Compound, Space group, System, Theory, Remark, Substitution energy [eV]
TiMo3Se7Te, P1, "Cl substitutional on Se (site 3 of 7), 1-in-14 replacement", PET-MAD-S 1.6 (machine-learned potential), doubtful: it includes the strain energy of another functional's geometry, 0.2
K2TaNbO6, Cm, "Mo substitutional on Ta, 1-in-4 replacement", hybrid DFT (HSE06), doubtful: it includes the strain energy of another functional's geometry, 4.5
Mg6InSn, P4/mmm, "Pb substitutional on In, 1-in-8 replacement", r2SCAN+SOC, doubtful: it includes the strain energy of another functional's geometry, 0.1
TiMo2Al8, Cm, "W substituting for Mo (next to 12 Al), 1 in 10", DFT-PBEsol, -, 0.6
D03-ordered Fe3Al, -, "Ga substitutional on Al, 1-in-8 replacement", PET-OMat-S (machine-learned potential), -, 0.4
MnFeAs, F-43m, "Mg substitutional on Mn, 1-in-8 replacement", r2SCAN+rVV10, "doubtful: the run may have ended in a false, metastable or unconverged electronic or spin state", 4.1
δ′-Ti2N, -, "Au substitutional on Ti, 1-in-20 replacement", DFT (r2SCAN), -, 3.4
cubic Y2O3, Ia-3, "Au substituting for Y (site 1 of 2), 1 in 16", DFT (r2SCAN), -, 11.0